Calculated properties

We ran r2SCAN molecular dynamics on the recoil ejection of H from the surface of Si0.5Ge0.5(100)-(2×1), with one H on each dimer atom, then modified (added HF: 1.6 per nm²) (kick along the outward normal to the H atom, which has 1 H-Ge bond to the surface and is outermost, 1.22 nm² cell at 0 K) (remark: not checked against measurements) and found that its threshold recoil energy is 3.24 eV and its ratio of the threshold recoil energy to the frozen-atom removal energy is 1.02.

When As on In's site near the interface of HfO2 on In-terminated InAs(001) (6.7 Å into the InAs from interface 2, the lower cation-terminated (001) face of InAs against HfO2, at a site bonded to 4 As) is calculated with DFT-HSE06 (remark: one site in one model; shallow levels aren't counted), the stable charge across the gap of InAs is 2 e.

We ran rev-vdW-DF2//r2SCAN+rVV10 on the ligand transfer F* + Hacac → acac* + HF, which hands acac to a top Ga atom (originally bonded to 3 N and 3 F) on GaN(0001) with three F for every four top Ga atoms (1.40 nm² cell) (remark: r2SCAN+rVV10 missed its lab check on barriers; a higher saddle may lie on the way; other bonds change too; the barrier may be largely the molecule's release from another site; the polar slab has an unscreened field) and found that its activation barrier (from the adsorbed state) is 0.43 eV, its transition-state energy (relative to the separated reactants) is -2.07 eV and its reverse barrier (from the adsorbed products) is 0.42 eV.

We ran RPBE//rev-vdW-DF2 on CO₂* on Si/Ti-terminated Ti₅Si₃(0001) (remark: the same calculation in rev-vdW-DF2 missed its lab check; the program warned about an electronic state) and found that its adsorption energy (negative if bound) is -1.46 eV and its formation energy (against H2O(g), CH4(g) and H2(g)) is 0.56 eV.

We ran harmonic transition-state theory on r2SCAN+rVV10//rev-vdW-DF2 on bond scission in adsorbed SiCl₂OCH(CH₃)₂ yielding SiClOCH(CH₃)₂* + Cl* on the Si/Ti-terminated (131) plane of the C54 polymorph of TiSi₂ (Miller indices for a < b < c) (remark: the same calculation in rev-vdW-DF2 missed its lab check on barriers) and found that its log10 of the forward rate constant in s⁻¹ (200 °C) is 12.3, its log10 of the forward rate constant in s⁻¹ (300 °C) is 12.4, its log10 of the forward rate constant in s⁻¹ (400 °C) is 12.4 and its log10 of the backward rate constant in s⁻¹ (300 °C, per site at unit coverages) is 2.6.

When a Ge dangling bond (backed by two Si and one Ge) near the interface of SiO2 on relaxed Si0.25Ge0.75(001) (0.9 Å into the Si0.25Ge0.75 from interface 1, total charge 0, reaction: among the atoms of Ge• + HCl, a step that breaks Cl-H and forms Ge-H and Si-Cl) is calculated with HISS (remark: one path at one site in one model; only one step of a longer route, starting from an intermediate; not checked against measurements), the energy of the initial state relative to the neutral dangling bond alone and HCl in the gas is 0.29 eV.

We ran HSE06 on r2SCAN geometries on a Ga atom (bonded to 4 O; 3.24 Å from the defect) at interstitial H (charge +1; as a hydroxyl; nearest metals Zn at 2.3 Å, Zn at 2.5 Å, Zn at 2.8 Å, Ga at 3.1 Å and Zn at 3.1 Å) in amorphous InGaZnO_x (In/Ga/Zn molar ratio 3/1/2) (remark: such values missed their lab check; a learned potential made the glass) and found that its quadrupole coupling C_Q of ⁷¹Ga is 23.1 MHz.

When S substituting for Si at the coincidence interface of Si-terminated NiSi2(111) with Ta-terminated WC-type TaN(0001) (one solute atom per 0.88 nm², matched at 7:12 surface cells, rotated by 10.9°, TaN strained by -1% and -1%) is calculated with DFT-r2SCAN (remark: not checked against measurements; an idealized interface, with no sites tried inside the TaN; the host has moments that may be an artifact; the conductor would break within itself first), the free-surface segregation energy from a substitutional site in bulk NiSi2 (negative if bound) (solute on the NiSi2 fracture surface) is -1.59 eV.

We ran ωB97M-V/SMD//B3LYP-D4 on aqueous hydrolysis of Si(OH)₃-OH at the Si–O linkage (1 further explicit water, in pure water, an alternative to the lowest path found, associative path) (remark: this method missed its lab check) and found that its Gibbs energy barrier at 25 °C (largest rise from the reactants or any minimum reached first) is 107.1 kJ/mol.

We ran HSE06-D3(BJ)//r2SCAN+rVV10 on the etch step *AlCl2 + HCl(g) → *AlCl2-Cl + H (on 1 Cl) (HCl splitting its H-Cl bond; once the site has reacted with 2 HCl) on α-Al₂O₃ (1-102) surface without adsorbates (1.22 nm² cell) (remark: not checked against measurements; a lower path may exist) and found that its activation barrier (from the adsorbed state) is 0.80 eV and its transition-state energy (relative to the separated reactants) is 0.08 eV.

We ran r2SCAN molecular dynamics on one impact of a neutral 5 eV H atom on clean W(110) (incident along the normal, on a line that passes 0.87 Å from W at the top and 0.84 Å from W 2.1 Å below the top, slab at 0 K) (remark: one trajectory, not a mean; leaves out the loss to the electrons, which may be larger) and found that its greatest depth of the H (below the host's highest atom, negative above it) is -0.40 Å, its closest approach of the projectile to any W atom is 1.23 Å and its greatest recoil energy of any of the slab's W atoms is 0.05 eV.

When the gas-phase abstraction Al(CH3CH(CH3)O)(CH3)2 + CF3 → Al(CH3CH(CH2)O)(CH3)2 + CHF3 is calculated with CCSD(T)//ωB97X-D3(BJ), the reaction enthalpy at 298 K is -16.9 kJ/mol.

We ran ωB97M-V/SMD//B3LYP-D4 with no outer waters on the [Sn(CH₂N₅)(OH)(H₂O)₂] species in an aqueous medium (distorted seesaw, singlet, ligand bound by 1 ring N; ligand, in any protonation state: 5-aminotetrazolate) and found that its HOMO energy is -9.092 eV, its LUMO energy (may be a diffuse state) is 0.729 eV, its continuum solvation energy is -122.4 kJ/mol and its dipole moment is 12.06 D.

We ran RPBE//rev-vdW-DF2 on the reaction HiPr-amd* → iPr-amd* + H* on Al-terminated NiAl(100) (HiPr-amd: N,N'-diisopropylacetamidine, iPr-amd: N,N'-diisopropylacetamidinate) (remark: not checked against measurements) and found that its reaction energy (each species adsorbed separately) is -0.81 eV.

We ran r2SCAN ΔSCF on r2SCAN+rVV10 geometries on a C atom (in C2H5N; bonded to 2 H and N) of the adsorbed product of the step NMe2* → MeN=CH2* + H* (earlier: NMe2 is adsorbed alone) on bare Cu(111) (coverage 1.14 per nm²) (remark: its lab check passed, but had no case like this; the product may have lower forms) and found that its core-level C 1s binding energy (from the Fermi level, calibrated to one measured line) is 285.01 eV.

When the recoil ejection of F from the surface of Mo(110), with half a layer of O in threefold hollows (2×1), then modified (added F: 3.6 per nm²) (kick along the outward normal to the F atom, which has 3 F-Mo bonds to the surface and is outermost, 1.12 nm² cell at 0 K) is calculated with RPBE on r2SCAN geometries (remark: the same calculation in r2SCAN missed its lab check on differences between elements' cohesive energies), the frozen-atom removal energy (to take neutral F far away with every atom frozen) is 4.46 eV.

When O-vacancy defect near the interface between Al₂SiO₅ and GaN(0001) (1.1 Å into the amorphous Al2SiO5 from interface 2, the N face, (000-1), of GaN against Al2SiO5, total charge +1, reaction: H in the O vacancy → the vacancy + H on a nearby anion) is calculated with DFT-HSE06 (remark: one path at one site in one model; may include a change elsewhere in the stack; not checked against measurements), the forward barrier is 2.31 eV, the reverse barrier is 1.86 eV and the reaction energy (final less initial state) is 0.45 eV.

We ran r2SCAN+rVV10 on a Ga DB backed by three N atoms near the interface of SiO₂ with the polar faces of Al₀.₂₅Ga₀.₇₅N (0.6 Å into the Al0.25Ga0.75N from interface 1, the metal face, (0001), of Al0.25Ga0.75N against SiO2, total charge 0, reaction: among the atoms of Ga-H + H′2, a step that breaks Ga-H and H-H and forms Ga-O and H-H) (remark: one path at one site in one model; the H2 is bound to the site; not checked against measurements) and found that its energy of the initial state relative to the neutral passivated site alone and H2 in the gas is -0.40 eV.

We ran optB88-vdW//rev-vdW-DF2 on Ir(100) with adsorbed cyclo-CH₂CH₂CH₂CH₂CH₂CH₂CHCH (remark: the same calculation in rev-vdW-DF2 missed its lab check on binding energies) and found that its harmonic free energy of adsorption at 10 Pa (200 °C) is -0.67 eV, its harmonic free energy of adsorption at 10 Pa (300 °C) is -0.38 eV and its harmonic free energy of adsorption at 10 Pa (400 °C) is -0.10 eV.

When CH₃CH(CH₃)OH* on CH₂CHCH₂-precovered Ru(0001), 2.9 CH₂CHCH₂ nm⁻² (1.02 nm² cell) is calculated with RPBE//rev-vdW-DF2 (remark: the same calculation in rev-vdW-DF2 missed its lab check on clean surfaces; it binds differently on the clean surface), the change in adsorption energy from the clean surface (positive if weaker) is 0.53 eV.

We ran r2SCAN+rVV10 on the reaction Ca-O + NH3 → Ca-NH2 + H-O of one molecule with one Ca-O bond in a-CaMgSi₂O₆ (at one 2.31 Å bond picked for a low transition state and for a low product, with the attacked Ca bonded to 6 O, and the leaving O to 1 Si and 2 Ca at angles of 108° and 132° to the bond, at the transition state) (remark: a learned potential made the glass; other bonds change too; the attacked bond doesn't fully break) and found that its imaginary wavenumber with the rest of the glass held still is 354 cm-1, its distance from the attacked Ca to the leaving O is 2.54 Å, its distance from the attacked Ca to the molecule's N is 2.47 Å, its distance from the molecule's N to the transferred H is 1.71 Å and its distance from the leaving O to the transferred H is 1.00 Å.

We ran HSE06 ΔSCF on r2SCAN+rVV10 geometries on a C atom (bonded to 2 H, N and C; C-N 1.46 Å, C-C 1.53 Å; one of 2 alike) of intact adsorbed Hf(NEtMe)4 on bare Si(100), with buckled dimers (p(2×2)) (coverage 0.42 per nm²) (remark: its lab check passed, but had no case like this) and found that its core-level C 1s binding energy (from the vacuum level of the adsorbate-free surface, calibrated to one measured line) is 290.57 eV.

When a Zn atom (bonded to 4 O; 2.72 Å from the defect) at interstitial H (charge -1; as a hydroxyl; nearest metals Zn at 2.4 Å, Zn at 2.4 Å, Zn at 2.4 Å, Zn at 2.6 Å and Zn at 2.7 Å) in amorphous indium-zinc oxide (1:5 In:Zn) is calculated with LAK on r2SCAN geometries (remark: such values missed their lab check; a learned potential made the glass; metals trap two of the electrons, and in HSE06 such forms are almost never as stable as charge +1; includes a lasting rearrangement of the glass), the quadrupole coupling C_Q of ⁶⁷Zn is 39.2 MHz.

When chemical (antisite) disorder in tetragonal Al₃Ru₂ (space group I4/mmm, No. 139) (long-range order parameter 0.90, where 1 is ordered and 0 random, begun with parallel moments) is calculated with DFT-PBEsol (remark: relaxed without spin), the density is 6.91 g/cm³ and the volume change from the perfect crystal with as many sites (uncertain by 0.5 points or more) is 1.0 %.

When polar orthorhombic (Pca21) ZrO₂ with Ce on 12.5% of the cation sites ((111) film at +2% biaxial strain, one quasi-random Zr28Ce4O64 cell, uniform polarization reversal through the tetragonal structure) is calculated with DFT (LDA) (remark: not checked against measurements; probably an upper bound), the switching barrier is 10.7 meV per formula unit.

We ran r2SCAN+rVV10 on Sr-substituted polar orthorhombic ZrO₂ with Sr on 6.25% of cation sites and 3.12% of the O sites vacant to compensate it ((001) film at 0% biaxial strain, one quasi-random Zr30Sr2O62 cell, uniform polarization reversal with oxygen crossing the cation planes, through Pbcm) (remark: not checked against measurements) and found that its switching barrier is 120.5 meV per formula unit, its energy of the reversed state relative to the start, with the dopants left in place is 0.1 meV per formula unit and its spontaneous polarization (half the charge switched along c) is 62.2 μC/cm².

When a BaTiO₃-based perovskite alloy with 1 Ta on the Ti sublattice and 1 N on the O sublattice per 8 formula units (lowest arrangement found, stress-free, space group Cm, pseudocubic axes a ≤ b ≤ c) is calculated with DFT-PBEsol (remark: not checked against measurements; includes local shifts around the defects), the mean polar displacement of Ti along a is 0.088 Å, the mean polar displacement of Ti along b is 0.088 Å and the mean polar displacement of Ti along c is 0.118 Å.

When Ti-substituted Hf₀.₅Zr₀.₅O₂ with the tetragonal P42/nmc structure and an Ti cation fraction of 12.5% (clamped to the polar phase's (111) plane at +2% biaxial strain, in its own lowest orientation, one quasi-random Hf14Zr14Ti4O64 cell) is calculated with DFT-r2SCAN (remark: not checked against measurements; the tetragonal cell is distorted, and is tetragonal only on average), the mean optical permittivity is 4.97.

When a calcium–hydrogen defect pair (Ca_Y–Hᵢ) in cubic O₃Y₂ (charge -1, spin 1/2, on the Y site with 6 O at a mean 2.28 Å, about C1 symmetry, nucleus: O with 1 H at 2.09 Å, 3 Y at 2.24 to 2.32 Å and 1 Ca at 2.38 Å, 2.09 Å from the atom with the most spin) is calculated with r2SCAN on HSE06 geometries (remark: this charge is never the stable one; in a test radical the isotropic part was over 25% off the all-electron value), the isotropic ¹⁷O hyperfine coupling a is -56.1 MHz and the axial ¹⁷O hyperfine coupling b (A∥ = a + 2b) is -33.4 MHz.

We ran transition-state theory on r2SCAN+rVV10 on the reaction N2H4 → NHNH2* + H* (dissociative adsorption) on bare monoclinic ZrO2(-111) (1.33 nm² cell) (remark: this method missed its lab check on barriers; a higher saddle may lie on the way) and found that its log10 of the rate constant of crossing the barrier in s⁻¹ (from the adsorbed state, 100 °C) is 1.3, its log10 of the rate constant of crossing the barrier in s⁻¹ (from the adsorbed state, 200 °C) is 3.8, its log10 of the rate constant of crossing the barrier in s⁻¹ (from the adsorbed state, 300 °C) is 5.4 and its log10 of the rate constant of crossing the barrier in s⁻¹ (from the adsorbed state, 400 °C) is 6.5.

We ran LAK on r2SCAN geometries on an O atom (bonded to 2 Ga and 1 Zn at 1.84 to 1.98 Å) in amorphous InGaZnO_x (In/Ga/Zn molar ratio 1/2/1) (defect-free, quenched sample 7) (remark: such values missed their lab check; a learned potential made the glass) and found that its quadrupole coupling C_Q of ¹⁷O is 3.55 MHz.

We ran r2SCAN+rVV10 on the reaction Sn-O + HCl → Sn-Cl + H-O of one molecule with one Sn-O bond in a-SnO₂ (at one 1.97 Å bond picked for a low product, with the attacked Sn bonded to 5 O, and the leaving O to 2 Sn at an angle of 142° to the bond, before the molecule comes) (remark: a learned potential made the glass) and found that its Bader charge of the attacked Sn is 2.50 e and its Bader charge of the leaving O is -1.26 e.